Calculated properties

VCl2I (Amm2) by r2SCAN+rVV10 (remark: doubtful: the average over energy may be far from the value at the Fermi level itself, and can even change the other way) → density of states within about 0.4 eV of the Fermi level 0.365 states/eV per atom
As$_{2}$BaMg$_{2}$ (I4/mmm), neutral point defect Va$_{As}$, 45-atom cell by DFT-HSE06 (remark: doubtful: the k-mesh, or the interpolation on it, may be too coarse) → theoretical widest gap near the Fermi level 1.022 eV
WSTe (P-6m2), neutral S-on-W antisite (next to 6 S), 24-atom cell, from the pure elements by r2SCAN+D3(BJ) → defect formation energy 4.80 eV
Al$_{3}$IrNi$_{2}$Y$_{3}$ (P$\bar{6}$2m) by SCAN → density of states within about 0.4 eV of the Fermi level 0.751 states/eV per atom
SeTe(001) surface (P2$_{1}$2$_{1}$2$_{1}$), 11.2 Å film by DFT (LDA) → electron affinity 4.26 eV
NpPd2Ge2 (I4/mmm), (100) surface, 8.2 Å film by DFT-r2SCAN (remark: doubtful: it includes the strain energy of another functional's geometry) → surface energy 1.24 J/m2
delta-AuSn (P63/mmc), V substituting for Au, 1 in 16 by r2SCAN+rVV10 → spin polarisation near the Fermi level 4.34 %, largest spin moment on one atom 2.601 μB
AsSc$_{2}$Se, film with its surfaces parallel to the (11$\bar{2}$0) planes, about 10 Å thick ({110} on the underlying cubic axes), with Bi for the outermost Sc by DFT-PBEsol → work function 3.69 eV
TaW$_{8}$Zr$_{3}$ (P3m1) by r2SCAN+SOC → density of states within about 0.4 eV of the Fermi level 0.527 states/eV per atom
GaNbO$_{4}$(110) surface (I4$_{1}$md), 9.3 Å film by DFT-r2SCAN → ionization energy 8.21 eV
C$_{4}$MoNTi$_{4}$ (R$\bar{3}$m), point defect Ru$_{Mo}$, 1 in 4 by DFT-HSE06 (remark: doubtful: the cell isn't fully relaxed) → density of states within about 0.4 eV of the Fermi level 0.202 states/eV per atom
Ni$_{2}$W(110) surface (Immm), 6.4 Å film by HISS → work function 5.10 eV
LiNaTe(100) surface (P4/nmm), 9.0 Å film by DFT-r2SCAN → surface energy 0.42 J/m2
As$_{2}$Ga$_{2}$InSb (Cm) by DFT-HSE06 → energy of formation -0.34 eV/atom
Rh3CuAl2 (P4/mmm), neutral Rh vacancy (14-fold site), 24-atom cell, from the pure elements by BEEF-vdW (remark: doubtful: it includes the strain energy of another functional's geometry) → defect formation energy 2.09 eV
WRh3 (P63/mmc), (10-11) surface, 6.4 Å film by PET-OMAD-S (machine-learned potential) → surface energy 2.92 J/m2
Cu$_{2}$LaNi (P6$_{3}$/mmc), point defect Y$_{La}$, 25% Y by rSCAN → density of states within about 0.4 eV of the Fermi level 0.645 states/eV per atom
K$_{2}$O$_{4}$PTl(100) surface (Imm2), 5.7 Å film by DFT-r2SCAN → ionization energy 3.38 eV
Pd$_{4}$V$_{3}$ (Cmmm), point defect Ag$_{Pd}$ (15-fold site), 1 in 16 by DFT-r2SCAN → substitution energy 0.50 eV
ordered Mg$_{0.4}$Zn$_{0.6}$S (Imm2), point defect F$_{S}$ (next to 3 Mg and 1 Zn), 1 in 15 by DFT-HSE06 → theoretical widest gap near the Fermi level 1.670 eV, theoretical gap between filled and empty levels 0.623 eV, net spin moment of the cell 1 μB, largest spin moment on one atom 0.157 μB
Cu$_{2}$RuY$_{4}$Zn(11$\bar{2}$0) surface (R$\bar{3}$m), 12.2 Å film by DFT-r2SCAN → surface energy 1.18 J/m2
CdAlAsSe (R3m), Ga substituting for Al, 1 in 7 by LAK (remark: doubtful: it includes the strain energy of another functional's geometry) → substitution energy 0.32 eV
Ba$_{4}$Ca$_{4}$CdZn$_{3}$ (Cm) by vdW-DF-C09 (remark: doubtful: it includes the strain energy of another functional's geometry) → energy of formation -0.02 eV/atom
Ga$_{2}$O$_{4}$Zn spinel, point defect Hf$_{Zn}$, 1 in 8 by r2SCAN+D3(BJ)-ATM (remark: doubtful) → substitution energy 0.07 eV